First-principles data

When the reaction MoCpN* → MoN* + (Cp)* on Mo(110) is calculated with rev-vdW-DF2 (remark: this method puts whole depositions too far uphill), the reaction energy with each species adsorbed separately is 0.29 eV.
We ran rev-vdW-DF2//r²SCAN+rVV10 on the etch step *AlI2 + *I → AlI3(g) (the Al is an adatom, and takes I from the terrace) on Al(111) with a terrace I density of 0.9 per nm² (1.10 nm² surface cell) (remark: not checked against measurements) and found that its reaction energy including product desorption is 1.57 eV, its ΔE_rxn (to adsorbed products) is -0.23 eV and its desorption energy (E_des) of the gas-phase product is 1.80 eV.
When the reaction MoCl5 → MoCl4* + Cl* (dissociative adsorption) on bare Si(100) surface with buckled (asymmetric) dimers ordered p(2×2) (1.18 nm² surface cell) is calculated with RPBE//r²SCAN+rVV10 (remark: not checked against measurements; its electronic state is in doubt; other bonds change too), the E(product) − E(separated reactants) is -2.78 eV.
When the ligand transfer F* + Al(CH3)3 → CH3* + AlF(CH3)2, which hands CH3 to the added Zr atom (originally bonded to 6 F) on β-ZrF4(100) with one added ZrF4 unit (1.54 nm² cell) is calculated with HSE06-D3(BJ)//r²SCAN+rVV10 (remark: not checked against measurements; the product has a lower form), the energy change of reaction, separated reactants to products after desorption is 0.84 eV and the desorption energy (E_des) of the gas-phase product is 2.42 eV.
When the reaction of adsorbed H2O with adsorbed O to give 2 adsorbed OH on Ir(211) is calculated with RPBE//rev-vdW-DF2 (remark: not checked against measurements), the reaction energy with each species adsorbed separately is -0.38 eV.
We ran RPBE//rev-vdW-DF2 on the dissociation of SiH3N(C(CH3)(NCH(CH3)2))(CH(CH3)2)* into SiH2N(C(CH3)(NCH(CH3)2))(CH(CH3)2)* and H* on Ni-terminated δ-Ni2Si(100) (b < a < c setting) (remark: not checked against measurements) and found that its reaction energy with each species adsorbed separately is -0.40 eV.
We ran r²SCAN+rVV10//rev-vdW-DF2 on the reaction SiC* → C* + Si* on Ru(10-15) (remark: not checked against measurements) and found that its reaction energy with each species adsorbed separately is -1.10 eV.
We ran rev-vdW-DF2 on chlorine transfer from adsorbed SiCl3I to the Si-terminated HfSi(210) surface (b < c < a setting) to form adsorbed SiCl2I (remark: not checked against measurements; an adsorbate has partly split) and found that its reaction energy with each species adsorbed separately is -1.06 eV.
We ran r²SCAN+rVV10//rev-vdW-DF2 on cyclo[CCHCHCHCHCH]* + * → cyclo[CCHCHCCHCH]* + H* over W(110) (remark: not checked against measurements) and found that its reaction energy with each species adsorbed separately is -0.27 eV.
When the reaction O-H* + Si(OH)(OtBu)3 → O-Si(OtBu)3* + H2O (Si(OH)(OtBu)3 = tris(tert-butoxy)(hydroxy)silane) on SiOCH model surface of methylated a-SiO2 (2.8 Si-CH3/nm², 1.4 OH/nm²) (1.45 nm² supercell) is calculated with rev-vdW-DF2//r²SCAN+rVV10 (remark: not checked against measurements; one patch of a glass that a learned potential made; the slab may have a lower form), the reaction energy with the products still adsorbed, referenced to the separated reactants is -0.88 eV, the ΔEr for non-interacting reactants going to non-interacting products is -0.60 eV and the product desorption energy is 0.28 eV.
When the decomposition of adsorbed OH to H and O adatoms over aluminum-terminated gamma-TiAl(110) is calculated with RPBE//rev-vdW-DF2 (remark: not checked against measurements), the reaction energy with each species adsorbed separately is -1.02 eV.
We ran RPBE//r²SCAN+rVV10 on the reaction Mo(cht)(CO)3 → Mo(cht)(CO)2* + CO* (Mo(cht)(CO)3 = tricarbonyl(cycloheptatriene)molybdenum) on clean C54-TiSi2(001) (1.57 nm² supercell) (remark: not checked against measurements; other bonds change too; the slab has a lower form) and found that its reaction energy with the products still adsorbed, referenced to the separated reactants is -0.74 eV.